Simulation summary

According to PBEsol, ZrPb₂GeO₆ [Amm2, orthorhombic] ((100) plane strained biaxially by -3.6%, remaining dimensions unchanged) has a strain-induced change in total energy of 26.38 meV atom⁻¹ and an average in-plane stress (σxx + σyy)/2 (tensile > 0) of -9.056 GPa.